| Crystal | Space group | System | Theory | Calculated minimum direct band gap [eV] |
|---|---|---|---|---|
| ScLiO₂ | I4₁/amd, #141 | - | GW (G₀W₀@PBEsol) | 6.288 |
| Ta₃Al₃N₈ | P6̄, #174 | at 5 GPa | HSE06@PBE | 3.067 |